Computed values

Crystal  Symmetry  Theory  Result
La3Ni2Pt13  P6/mmm  r2SCAN meta-GGA  mean Bader charge (La) 1.78 e; mean Bader charge (Ni) 0.16 e; mean Bader charge (Pt) -0.43 e
Al1 Br4 Hg1 K1  Imma, #74  r2SCAN+rVV10  mean Bader charge (K) 0.88 e; mean Bader charge (Hg) -0.01 e; mean Bader charge (Al) 2.36 e; mean Bader charge (Br) -0.81 e
Ag1 Ni3 Y4  Pmm2, #25  r2SCAN meta-GGA  mean Bader charge (Y) 1.51 e; mean Bader charge (Ni) -1.51 e; mean Bader charge (Ag) -1.50 e
barium metatantalate (BaTa2O6)  P4/mmm, #123  r2SCAN meta-GGA  mean Bader charge (Ba) 1.58 e; mean Bader charge (Ta) 3.05 e; mean Bader charge (O) -1.28 e
BaGe3  I4/mmm  r2SCAN meta-GGA  mean Bader charge (Ba) 1.22 e; mean Bader charge (Ge) -0.41 e
Al1 Ba3 F1 O4  Pnma, #62  r2SCAN meta-GGA  mean Bader charge (Ba) 1.57 e; mean Bader charge (Al) 2.52 e; mean Bader charge (O) -1.59 e; mean Bader charge (F) -0.87 e
F6 Hf1 Ti1  R-3m, #166  r2SCAN+U  mean Bader charge (Hf) 2.92 e; mean Bader charge (Ti) 1.74 e; mean Bader charge (F) -0.78 e
Co1 Cr1 Ru1  P2_1/m, #11  r2SCAN meta-GGA  mean Bader charge (Cr) 0.73 e; mean Bader charge (Co) -0.13 e; mean Bader charge (Ru) -0.60 e
Cu5 Sn1 U1  P6_3/mmc, #194  r2SCAN meta-GGA  mean Bader charge (U) 1.46 e; mean Bader charge (Cu) -0.26 e; mean Bader charge (Sn) -0.17 e
ScNiZn4  C2/m  r2SCAN meta-GGA  mean Bader charge (Sc) 1.56 e; mean Bader charge (Ni) -0.89 e; mean Bader charge (Zn) -0.17 e
Fe3Al13  R3c  r2SCAN meta-GGA  mean Bader charge (Fe) -5.00 e; mean Bader charge (Al) 1.15 e
YCoB2  Pnma  r2SCAN meta-GGA  mean Bader charge (Y) 1.63 e; mean Bader charge (Co) -0.15 e; mean Bader charge (B) -0.74 e